Relaxed structures from a DFT study of the aqueous equilibrium [Mg(C2H3O2)(H2O)5]⁺ ⇌ [Mg(C2H3O2)(OH)(H2O)4] + H⁺; ligand, in any protonation state: acetate

They can include metastable forms and fragments. Learned potentials proposed many of the starting structures.

A dissolved species (2 C, 12 H, 1 Mg and 7 O atoms, singlet), relaxed in B3LYP-D4 in a continuum of water:
22
pbc="F F F"
Mg -0.853 -0.619 0.386
O 0.334 0.664 -0.743
C 1.561 0.954 -0.575
C 2.197 1.941 -1.53
O 2.258 0.476 0.369
H 2.109 2.948 -1.087
H 1.682 1.949 -2.5
H 3.266 1.726 -1.664
O 0.128 0.247 2.102
O -1.589 -1.353 -1.472
O 0.838 -1.972 0.241
O -2.038 -1.843 1.36
O -2.266 0.989 0.388
H 0.207 -0.315 2.889
H 1.046 0.361 1.761
H -1.606 -0.741 -2.224
H -2.462 -1.775 -1.463
H 1.615 -1.388 0.367
H 0.906 -2.65 0.931
H -1.879 -1.962 2.305
H -3.198 0.754 0.516
H -2.256 1.609 -0.358

A dissolved species (2 C, 10 H, 1 Mg and 6 O atoms, singlet), relaxed in B3LYP-D4 in a continuum of water:
19
pbc="F F F"
Mg 0.472 0.087 -0.758
O 0.658 -1.249 0.956
C -0.33 -0.666 1.5
C -0.873 -1.143 2.822
O -0.882 0.312 0.9
H -1.218 -0.294 3.429
H -0.128 -1.732 3.372
H -1.747 -1.786 2.62
O -0.425 1.735 -1.746
O 1.813 1.426 0.227
O 1.759 -0.474 -2.108
O -0.965 -1.247 -1.605
H 1.457 1.943 0.967
H -1.907 -1.03 -1.523
H -0.499 1.678 -2.712
H 2.668 -0.16 -2.034
H -1.303 2.015 -1.44
H 2.283 2.067 -0.328
H -0.835 -1.483 -2.537

A dissolved species (2 C, 8 H, 1 Mg and 5 O atoms, singlet), relaxed in B3LYP-D4 in a continuum of water:
16
pbc="F F F"
Mg 0.601 -0.389 0.701
O -0.443 0.115 -1.131
C -0.922 1.126 -0.533
C -1.893 2.048 -1.219
O -0.589 1.334 0.681
H -2.913 1.737 -0.939
H -1.752 3.083 -0.878
H -1.797 1.983 -2.311
O 2.331 -0.518 -0.382
O 1.293 -0.303 2.493
O -0.388 -2.179 0.731
H 2.356 -0.717 -1.331
H 3.17 -0.834 -0.01
H 1.896 -0.992 2.802
H -0.211 -2.874 1.383
H -0.74 -2.621 -0.058

A dissolved species (2 C, 12 H, 1 Mg and 7 O atoms, singlet), relaxed in B3LYP-D4 in a continuum of water:
22
pbc="F F F"
Mg 0.672 -0.898 0.019
O -0.694 0.596 0.489
C -1.097 1.556 -0.242
C -2.162 2.471 0.321
O -0.665 1.753 -1.416
H -2.008 2.633 1.397
H -3.14 1.978 0.194
H -2.188 3.432 -0.21
O 1.582 -0.425 1.893
O -0.432 -1.049 -1.842
O 1.819 0.676 -0.915
O 1.899 -2.38 -0.376
O -0.718 -2.241 0.918
H 1.049 0.05 2.551
H 2.001 -1.153 2.377
H -0.616 -0.117 -2.082
H 0.057 -1.421 -2.593
H 1.1 1.229 -1.302
H 2.381 0.414 -1.66
H 2.841 -2.173 -0.417
H -1.326 -1.88 1.582
H -0.354 -3.048 1.314

A dissolved species with 12 outer waters (2 C, 36 H, 1 Mg and 19 O atoms, singlet), relaxed in B3LYP-D4 in a continuum of water:
58
pbc="F F F"
Mg -0.025 -0.485 -0.377
O -1.476 1.014 -0.393
C -1.491 2.236 -0.702
C -2.813 2.966 -0.749
O -0.433 2.897 -0.972
H -2.784 3.812 -0.044
H -3.651 2.304 -0.497
H -2.961 3.388 -1.755
O 1.051 0.333 1.288
O -0.968 -1.315 -2.07
O 1.092 0.737 -1.662
O 1.268 -2.065 -0.358
O -1.384 -1.457 0.965
H 0.984 1.303 1.458
H 0.946 -0.126 2.155
H -1.926 -1.506 -2.221
H -0.446 -2.02 -2.505
H 0.798 1.66 -1.493
H 2.08 0.714 -1.721
H 2.186 -1.802 -0.203
H -1.577 -0.902 1.771
H -0.937 -2.258 1.32
O 0.505 -3.274 1.774
H 0.625 -4.234 1.756
H 0.893 -2.894 0.903
O 3.721 -0.3 0.849
H 2.799 -0.009 1.05
H 4.288 0.206 1.449
O -3.991 -2.016 0.275
H -3.05 -1.869 0.537
H -4.203 -2.911 0.58
O -0.555 5.561 -1.528
H 0.356 5.803 -1.75
H -0.518 4.59 -1.337
O 1.186 -2.978 -2.743
H 1.255 -2.696 -1.754
H 1.145 -3.945 -2.748
O 0.779 -1.228 3.541
H 0.763 -2.08 3.037
H 1.513 -1.295 4.17
O -1.606 2.634 2.865
H -0.746 2.866 2.444
H -1.634 3.149 3.685
O -3.639 -1.716 -2.403
H -3.853 -2.536 -2.873
H -3.866 -1.893 -1.454
O 3.775 0.391 -1.83
H 3.758 -0.435 -2.369
H 3.878 0.103 -0.894
O 3.568 -1.838 -3.475
H 4.267 -2.5 -3.36
H 2.727 -2.313 -3.253
O 0.751 3.028 1.479
H 0.455 3.13 0.543
H 1.468 3.664 1.618
O -1.769 -0.091 3.257
H -1.685 0.886 3.137
H -0.895 -0.389 3.586

A dissolved species with 12 outer waters (2 C, 34 H, 1 Mg and 18 O atoms, singlet), relaxed in B3LYP-D4 in a continuum of water:
55
pbc="F F F"
Mg -0.196 0.699 0.117
O -0.187 -0.288 2.037
C -1.398 0.011 2.259
C -2.092 -0.404 3.523
O -2.029 0.68 1.374
H -2.437 0.498 4.054
H -1.431 -0.989 4.174
H -2.986 -0.993 3.267
O -1.09 1.799 -1.398
O 0.255 2.497 1.117
O 1.652 0.358 -0.54
O -0.985 -1.051 -0.76
H -0.171 3.3 0.751
H -1.966 -1.069 -0.769
H -0.743 1.661 -2.316
H 1.898 0.971 -1.247
H -1.193 2.76 -1.239
H 1.171 2.738 1.403
H -0.684 -1.261 -1.677
O 3.596 0.515 1.121
H 4.406 0.569 0.591
H 2.825 0.438 0.437
O 0.994 -3.832 0.153
H 1.021 -3.41 1.052
H 0.068 -3.761 -0.123
O 3.752 -1.724 2.668
H 4.333 -2.345 2.202
H 3.72 -0.919 2.089
O 2.266 -2.012 -1.565
H 2.059 -1.121 -1.145
H 1.862 -2.671 -0.955
O -3.729 -0.762 -0.262
H -3.317 -0.167 0.403
H -4.155 -0.167 -0.897
O 1.138 -2.631 2.598
H 0.625 -1.799 2.479
H 2.077 -2.334 2.652
O 2.786 2.953 2.023
H 3.183 2.095 1.72
H 3.275 3.64 1.545
O -1.495 4.233 -0.142
H -2.256 3.944 0.423
H -1.596 5.186 -0.279
O 0.156 -1.524 -3.196
H 0.99 -1.796 -2.73
H -0.113 -2.274 -3.774
O -0.04 1.127 -3.8
H 0.037 0.147 -3.672
H -0.612 1.239 -4.573
O -3.356 3.075 1.486
H -4.238 2.938 1.108
H -2.948 2.176 1.513
O -0.622 -3.64 -4.812
H -1.562 -3.858 -4.712
H -0.518 -3.445 -5.757
